{"formula": "Mo1 Nb1 S8 W2", "sg": "P3m1", "case": "+2% equibiaxial strain in (0001)", "xc": "PBE+D3(BJ)", "lattice strain Δd/d0 of the (0001) planes [%]": -0.566}
{"formula": "ordered ZnSn0.5Ge0.5O3", "sg": "R3", "case": "+1.2% equibiaxial strain in (0001)", "xc": "LDA", "lattice strain Δd/d0 of the (0001) planes [%]": -1.030}
{"formula": "Al1 Bi1 Fe2 O6", "sg": "R3", "case": "-0.8% equibiaxial strain in (0001)", "xc": "GGA-PBE", "lattice strain Δd/d0 of the (0001) planes [%]": 0.833}
{"formula": "Ti3Co3Ge2Si", "sg": "P-6", "case": "+2% biaxial strain in the (0001) plane", "xc": "GGA-PBEsol", "lattice strain Δd/d0 of the (0001) planes [%]": -2.105}